compound & symmetry & measured & theory & remark & result \\
\hline
ZrW$_{2}$O$_{8}$ & P-3m1 & ZrW2O8 (cubic, P213): bulk modulus = 72.5 GPa & r2SCAN & - & bulk modulus B$_{0}$ 32 GPa \\
SrTi(BO$_{3}$)$_{2}$ & R-3 & - & r2SCAN & - & enthalpy of formation -3.05 eV/atom \\
La$_{3}$ThSi$_{8}$ & P6/mmm & - & r2SCAN & - & volume per atom 21.4 A^3/atom \\
TaOBr$_{3}$ & P2$_{1}$/m & - & r2SCAN & - & electronic dielectric constant 3.32; lowest Γ-point optical vibrational wavenumber 15 cm-1; maximum zone-center phonon frequency with LO-TO splitting 749 cm-1; average frequency of the IR-active modes 56 cm-1 \\
La3CrS6 & Pnnm & - & r2SCAN & the magnetic order is undecided & total magnetic moment per atom 0.30 Bohr magnetons per atom \\
Mn$_{3}$VS$_{4}$ & Pm-3m & - & r2SCAN+rVV10 & - & bulk modulus B$_{0}$ 89 GPa \\
LiLa$_{3}$Al$_{6}$Th$_{4}$Si$_{6}$O$_{10}$ & R3m & - & r2SCAN & - & volume per atom 17.8 A^3/atom \\
O1-NiO$_{2}$ & - & - & r2SCAN & - & density ρ 4.90 g/cc; E$_{coh}$ per atom 4.33 eV/atom \\